r2SCAN ΔSCF on r2SCAN+rVV10 geometries predicts that an O atom (in Cl2OV; bonded to V, and to Hf of the surface) of the adsorbed product of the step O-H* + VOCl3 → O-VOCl2* + HCl on HfO<sub>2</sub>(-111) (monoclinic, hydroxylated, 2.3 terminal OH nm⁻² + 2.3 bridging OH nm⁻²) (0.76 nm⁻² coverage) (remark: not checked against measurements; the product may have lower forms) has an O 1s core-level shift (CLS) from the line of O bound to V in gas-phase VOCl<sub>3</sub> of -2.68 eV, an initial-state component of the O 1s binding energy shift with respect to O bound to V in gaseous VOCl<sub>3</sub> of -1.25 eV and a final-state relaxation contribution to the O 1s chemical shift from oxygen bonded to vanadium in the free VOCl<sub>3</sub> molecule of -1.43 eV.